DFT results

Calculations on Y2CuTe (R3m, rhombohedral) with PET-OMat-S (machine-learned potential) yield a shear modulus (Hill average) of 24.62 GPa, a Young's modulus (Hill average) of 64.77 GPa, an elastic constant C11 of 79.45 GPa, an elastic constant C12 of 41.89 GPa, an elastic constant C13 of 47.83 GPa and an elastic constant C33 of 95.20 GPa.
Calculations on Sr3BaS4 (Cmmm, orthorhombic) with MACE-MPA-0 (machine-learned potential) yield a shear modulus (Hill average) of 30.02 GPa, a Young's modulus (Hill average) of 73.81 GPa, a Poisson's ratio (Hill average) of 0.230, a longitudinal speed of sound in a polycrystal of 4.788 km/s, a transverse speed of sound in a polycrystal of 2.837 km/s and an elastic Debye temperature of 303.1 K.
Calculations on Ti4S7Te (R3m, rhombohedral) with GGA-PBEsol yield a shear modulus (Hill average) of 26.76 GPa, a Young's modulus (Hill average) of 68.28 GPa, an elastic constant C11 of 80.38 GPa, an elastic constant C12 of 32.26 GPa, an elastic constant C13 of 33.03 GPa and an elastic constant C33 of 101.5 GPa.
With GGA-PBEsol, we obtain for Pb3SrO4 (Pm-3m) a shear modulus (Hill average) of 43.69 GPa, a Young's modulus (Hill average) of 114.3 GPa, an elastic constant C11 of 180.8 GPa, an elastic constant C12 of 58.05 GPa, an elastic constant C44 of 34.71 GPa and a Poisson's ratio (Hill average) of 0.308.
With PET-OMAD-S (machine-learned potential), we obtain for CaIr2SiSn (I4mm) a shear modulus (Hill average) of 59.31 GPa, a Young's modulus (Hill average) of 151.8 GPa, an elastic constant C11 of 206.6 GPa, an elastic constant C12 of 89.18 GPa, an elastic constant C13 of 78.11 GPa and an elastic constant C33 of 148.1 GPa.
Calculations on VRh (P2/m) with PET-OMat-S (machine-learned potential) yield a shear modulus (Hill average) of 90.03 GPa, a Young's modulus (Hill average) of 237.5 GPa, a Poisson's ratio (Hill average) of 0.319, a longitudinal speed of sound in a polycrystal of 6.023 km/s, a transverse speed of sound in a polycrystal of 3.105 km/s and an elastic Debye temperature of 432.8 K.
With GGA-PBEsol, we obtain for ZnCd2HgSe4 (Cm, monoclinic) a shear modulus (Hill average) of 16.75 GPa, a Young's modulus (Hill average) of 45.49 GPa, a highest zone-centre vibration of the computed cell of 197.1 cm⁻¹, an energy of mixing from CdHgSe2 and ZnCdSe2 in the Cm structure of 6.655 meV/atom, a Poisson's ratio (Hill average) of 0.358 and a longitudinal speed of sound in a polycrystal of 3.477 km/s.
With GGA-PBEsol, we obtain for LiAl2S3I (Cm, monoclinic) a shear modulus (Hill average) of 16.32 GPa, a Young's modulus (Hill average) of 41.72 GPa, a Poisson's ratio (Hill average) of 0.278, a longitudinal speed of sound in a polycrystal of 4.279 km/s and a transverse speed of sound in a polycrystal of 2.373 km/s.